Task: estimate the RPBE on rescaled r2SCAN geometries result for O trapped at a vacancy of Al in PtAl2 (Fm-3m) (O next to 3 Al, one Pt atom moved from its own site to a site of Al, including the vacancy's formation, O taken from H2O with release of H2, removed Al referred to the pure element) (remark: not checked against measurements).
Answer: E$_{sol}$ (no ZPE) 2.37 eV and heat of solution with the ZPE correction calculated in r2SCAN 2.15 eV

Q: What does r2SCAN+rVV10 give for an unsupported (100) nanosheet comprising 6 cationic layers of m-Hf$_{0.5}$Zr$_{0.5}$O$_{2}$ (P21/c) (alternating Hf and Zr planes, 2 O per surface per 27 Å² cell replaced by 2 F each) (remark: not checked against measurements)?
A: The σ$_{surf}$ along the 5.21 Å cell vector (tension-positive convention) is 5.33 N/m, the surface stress component perpendicular to the 5.21 Å axis (positive in tension) is 2.05 N/m and the magnitude of the shear component of the surface stress along the 5.21 Å axis is 0.01 N/m.

Task: estimate the TASK on r2SCAN+rVV10 geometries result for a shorted capacitor of wurtzite Al0.67Sc0.33N (0001) between Ti-ended TiN(111) electrodes (8 cation planes thick, ordered alloy with zigzag chains of the rarer cation, rock-salt TiN strained to fit the film, single domain, with 1/3 N added for each outermost cation at its top interface, at the top electrode) (remark: the same calculation in r2SCAN+rVV10 missed its lab check; the electrode is strained by up to 5.6%; an interface reacted; carriers spilled into the film in r2SCAN+rVV10, so barriers and fields reflect a pinned band edge, not the interface; includes any change in the interface's bonding).
Answer: electron barrier change ΔΦ$_{n}$ upon polarization switching (away from the electrode minus toward it) -2.24 eV

Q: What does PBEsol ΔSCF on r2SCAN geometries give for the W$_{In}$–Mg$_{Zn}$ center in InGaZnO$_{4}$ (IGZO) (P2/m, monoclinic) (Ga and Zn ordered in rows, charge +3, on the In site with 6 O at 2.15 to 2.21 Å, atom: Mg with 5 O at 1.95 to 2.12 Å, part of the defect) (remark: such values missed their lab check, which had only other elements; the frozen core may make Mg's shifts 10 to 20% too large)?
A: The Mg 2p core-level binding energy shift relative to substitutional Mg on the Zn site in charge state 0 is 0.89 eV.

Q: What does HSE06-D3(BJ)//r2SCAN+rVV10 give for bis(ethylcyclopentadienyl)ruthenium adsorbed on a full inhibitor layer of (dimethylamino)trimethylsilane (bound by SiMe3(NMe2) + H* → SiC3H9* + C2H7N; 2.5 per nm²) on (101)-oriented α-cristobalite SiO$_{2}$ with single ≡Si–OH groups at a surface concentration of 4.9 nm⁻² (A = 1.63 nm² per cell) (remark: not checked against measurements)?
A: The molecular ΔE$_{ads}$ (negative for binding) is -0.68 eV.

Task: estimate the HSE06 result for the point defect Fe$_{Ti}$ in anatase (titanium dioxide) (charge +2, spin 2, about Cs symmetry, nucleus: O with 1 Fe at 1.78 Å and 2 Ti at 2.03 to 2.06 Å, 1.78 Å from the atom with the most spin) (remark: a lower, rearranged state exists).
Answer: isotropic ¹⁷O HFCC -2.18 MHz, anisotropic ¹⁷O hyperfine coupling constant b (A∥ = a + 2b) 6.47 MHz, eQV_zz/h at the ¹⁷O nucleus -7.36 MHz, electric field gradient asymmetry parameter 0.23, spin-up minus spin-down electron count in the atom's Voronoi cell 0.030 electrons and s-projected spin magnetization within the atom's PAW sphere 0.001 electrons

Task: estimate the r2SCAN+rVV10 result for O$_{3}$ on hydroxylated m-HfO$_{2}$($\bar{1}$11) (2.3 terminal OH, 2.3 bridging OH, 2.3 H$_{2}$O per nm²) (undissociated, 0.76 molecules/nm²).
Answer: surface preparation energy (distortion to the adsorption geometry) 0.17 eV, deformation energy of the adsorbate 0.05 eV, interaction energy between the distorted adsorbate and distorted surface -1.10 eV, E$_{ads}$,nl (nonlocal dispersion part of the adsorption energy) -0.26 eV, ΔZPE_ads 0.05 eV and maximum harmonic frequency of the adsorbate 1161 cm^-1

Q: What does r2SCAN-D4//ωB97X-D3(BJ) give for the gas-phase dissociative ionization e⁻ + Nb(NtBu)F → NbF + NtBu⁺ (rearranged) + 2 e⁻ (remark: not checked against measurements)?
A: The minimum energy thermochemically required for the reaction at 0 K is 11.14 eV.

Q: What does rev-vdW-DF2 give for the reaction NO* → N* + O* on Ru/Si-terminated CsCl-type RuSi(110) (remark: this method missed its lab check)?
A: The reaction barrier measured from the adsorbed reactant is 0.66 eV.

Q: What does ωB97M-V//ωB97X-D3(BJ) give for the reactant complex of the gas-phase oxidative addition Ir(Me-amd)(CO) + NH3 → IrH(Me-amd)(NH2)(CO) (singlet; Me-amd: N,N'-dimethylacetamidinate) (remark: not checked against measurements)?
A: The 298 K enthalpy referenced to the isolated reactants is -162.2 kJ mol⁻¹.

Task: estimate the scalar-relativistic r2SCAN result for a neutral Ti atom interacting with a neutral I atom in vacuum (pair potential normalized to the Coulomb repulsion of the bare nuclei, lowest electronic state obtained) (remark: not checked against measurements; r2SCAN's free Ti atom has a configuration that isn't the lowest in CCSD(T)).
Answer: interatomic screening function at 1.6 Å separation 0.00152, interatomic screening function at 1.8 Å separation 0.000578, interatomic screening function at 2 Å separation 2.28e-05, interatomic screening function at 2.2 Å separation -0.000298 and interatomic screening function at 2.4 Å separation -0.000470

Q: What does ωB97X-D3(BJ) give for the encounter complex in the gas-phase silyl-transfer reaction between InCl$_{3}$ and SiH$_{2}$Cl$_{2}$ yielding In(SiHCl$_{2}$)Cl$_{2}$ and HCl (spin multiplicity 1)?
A: The ΔS(298 K, 1 bar) relative to separated reactants is -144.3 J/(mol K), the length of the additional In-Cl bond between the two reactants is 2.68 angstrom, the Mayer bond order for the additional inter-reactant In-Cl bond is 0.30 and the Hirshfeld fragment charge (first reactant) is -0.18 e.